K7Cu6Au22 (C2/m)
functional: DFT (r2SCAN)
shear modulus: 23 GPa
Young's modulus: 62 GPa